Computed values

Q: What does PBEsol on r²SCAN geometries give for the recoil ejection of Si from the surface of bare Si(111), with adatoms and rest atoms (2×2) (outward normal kick, outermost Si site with 4 Si-Si bonds to the surface, 1.54 nm² surface cell at 0 K) (remark: the same calculation in r2SCAN missed its lab check on differences between elements' cohesive energies)?
A: The unrelaxed binding energy of Si (cost of removal as a neutral atom, all atoms fixed) is 6.43 eV.

Task: estimate the r²SCAN+rVV10 on r²SCAN geometries result for the recoil ejection of HCl from the surface of α-cristobalite SiO2(101) (4.9 single Si–OH per nm²) modified with HCl at 4.9 nm⁻² (kick to the intact HCl along the outward normal, no covalent anchoring, H sitting 0.34 Å lower than the highest atom, cell area 1.63 nm², 0 K) (remark: not checked against measurements).
Answer: energy cost of removing a neutral HCl group with both fragment and surface held rigid 0.70 eV

Task: estimate the r²SCAN+rVV10 on r²SCAN geometries result for the recoil ejection of GaF from the surface of reconstructed amorphous InGaZnO4 with OH, plus 0.9 HF per nm² (outward momentum normal to the surface imparted to the entire GaF moiety, attached via 4 Ga–O bonds with its Ga lying 1.70 Å beneath the topmost atom, 1.16 nm² simulation cell, 0 K) (remark: not checked against measurements; a learned potential made the glass).
Answer: energy cost of removing a neutral GaF group with both fragment and surface held rigid 8.90 eV

Q: What does r²SCAN+rVV10 on r²SCAN geometries give for the recoil ejection of F from the surface of pristine Mo(100) after an uptake of 1.3 F atoms nm⁻² (momentum imparted along the outward normal to the topmost atom, F, held to the surface by 2 F-Mo bonds, 0.79 nm² surface cell at 0 K) (remark: the same calculation in r2SCAN missed its lab check on differences between elements' cohesive energies)?
A: The unrelaxed binding energy of F (cost of removal as a neutral atom, all atoms fixed) is 5.57 eV.

Task: estimate the RPBE on r²SCAN geometries result for the recoil ejection of HfBr from the surface of hydroxylated monoclinic HfO2(001), with 7.6 bridging OH per nm², then modified (OH replaced by Br: 5.7 per nm²) (kick along the outward surface normal applied to HfBr as a unit, bridging ligands included, 4 Hf-O, 1 Hf-Br and 1 Br-Hf surface bonds, Hf 2.67 Å beneath the topmost atom, 1.06 nm² supercell, T = 0 K) (remark: not checked against measurements).
Answer: energy cost of removing a neutral HfBr group with both fragment and surface held rigid 16.21 eV

Q: What does RPBE on r²SCAN geometries give for the recoil ejection of Al(OH) from the surface of AlN(0001) with OH on three in four of the top Al atoms and H2O on the rest (outward momentum normal to the surface imparted to the entire Al(OH) moiety, attached via 3 Al–N bonds with its Al lying 2.28 Å beneath the topmost atom, 1.00 nm² simulation cell, 0 K) (remark: not checked against measurements)?
A: The energy cost of removing a neutral Al(OH) group with both fragment and surface held rigid is 8.23 eV.

Q: What does r²SCAN+rVV10 on r²SCAN geometries give for the recoil ejection of O from the surface of pristine Al(111) after an uptake of 3.6 O atoms nm⁻² (momentum imparted along the outward normal to the topmost atom, O, held to the surface by 3 O-Al bonds, 0.83 nm² surface cell at 0 K) (remark: the same calculation in r2SCAN missed its lab check on differences between elements' cohesive energies)?
A: The unrelaxed binding energy of O (cost of removal as a neutral atom, all atoms fixed) is 8.03 eV.

Q: What does r²SCAN+rVV10 on r²SCAN geometries give for the recoil ejection of Ga(OH) from the surface of GaAs(110) with a single OH on each outermost Ga and a single H on each outermost As (outward momentum normal to the surface imparted to the entire Ga(OH) moiety, attached via 3 Ga–As bonds with its Ga lying 1.94 Å beneath the topmost atom, 1.35 nm² simulation cell, 0 K) (remark: not checked against measurements)?
A: The energy cost of removing a neutral Ga(OH) group with both fragment and surface held rigid is 4.53 eV.

Q: What does PBEsol on r²SCAN geometries give for the recoil ejection of Ti from the surface of initially bare TiN(100), with N replaced by 3 F at 1.4 per nm² (Ti pushed directly away from the surface along its normal, 4 Ti-N and 1 Ti-F bonds holding it, 2.04 Å beneath the uppermost atom, 0.71 nm² cell at 0 K) (remark: not checked against measurements; the free atom's calculated spin isn't the real one's)?
A: The unrelaxed binding energy of Ti (cost of removal as a neutral atom, all atoms fixed) is 9.84 eV.

Q: What does RPBE on r²SCAN geometries give for the recoil ejection of GeBr2 from the surface of initially bare Ge(100), with buckled dimers (p(2×2)), then modified (added Br: 12.5 per nm²) (kick along the outward normal to the group GeBr2 as a whole, which has 2 Ge-Ge bonds to the surface and whose Ge lies 1.57 Å below the highest atom, 1.28 nm² cell at 0 K) (remark: the same calculation in r2SCAN missed its lab check on differences between elements' cohesive energies)?
A: The energy cost of removing a neutral GeBr2 group with both fragment and surface held rigid is 1.03 eV.

Q: What does r2SCAN meta-GGA give for the recoil ejection of Cl from the surface of rearranged form of bare β-Ga2O3(010), then modified (O replaced by 2 Cl: 2.9 per nm²) (kick along the outward normal to the Cl atom, which has 1 Cl-Ga bond to the surface and is outermost, 1.37 nm² cell at 0 K) (remark: not checked against measurements)?
A: The unrelaxed binding energy of Cl (cost of removal as a neutral atom, all atoms fixed) is 4.06 eV.

Q: What does r2SCAN meta-GGA give for the recoil ejection of H from the surface of H-dosed single-layer MoS2, 1.4 H per nm² (outermost H atom with 1 H-S bond to the surface, recoil along the outward surface normal, 1.40 nm² cell, 0 K) (remark: not checked against measurements)?
A: The unrelaxed binding energy of H (cost of removal as a neutral atom, all atoms fixed) is 1.14 eV.

Task: estimate the r²SCAN+rVV10 on r²SCAN geometries result for the recoil ejection of Br from the surface of pristine Cu(110) after an uptake of 8.4 Br atoms nm⁻² (outward normal impulse on the bromine atom, bound to the surface via 5 copper neighbors and recessed 0.16 Å from the highest atom, 0.72 nm² simulation cell at 0 K) (remark: the same calculation in r2SCAN missed its lab check on differences between elements' cohesive energies).
Answer: unrelaxed binding energy of Br (cost of removal as a neutral atom, all atoms fixed) 3.08 eV

Task: estimate the PBEsol on r²SCAN geometries result for the recoil ejection of Mg from the surface of initially bare MgO(100), then modified (O replaced by 2 F: 11.4 per nm²) (kick along the outward normal to the Mg atom, which has 5 Mg-F bonds to the surface and lies 0.45 Å below the highest atom, 1.41 nm² cell at 0 K) (remark: not checked against measurements).
Answer: unrelaxed binding energy of Mg (cost of removal as a neutral atom, all atoms fixed) 12.95 eV

Q: What does RPBE on r²SCAN geometries give for the recoil ejection of W from the surface of bare WC(0001), ending in W (momentum imparted along the outward normal to the topmost atom, W, held to the surface by 3 W-C bonds, 0.88 nm² surface cell at 0 K) (remark: not checked against measurements; the free atom's calculated spin isn't the real one's)?
A: The unrelaxed binding energy of W (cost of removal as a neutral atom, all atoms fixed) is 11.62 eV.

Task: estimate the RPBE on r²SCAN geometries result for the recoil ejection of NH3 from the surface of β-Si3N4(0001) bearing 6.0 NH2/nm² and 6.0 NH/nm², then modified with 1.3 added HF/nm² (kick to the intact NH3 along the outward normal, no covalent anchoring, N sitting 0.64 Å lower than the highest atom, cell area 1.50 nm², 0 K) (remark: not checked against measurements).
Answer: energy cost of removing a neutral NH3 group with both fragment and surface held rigid 0.19 eV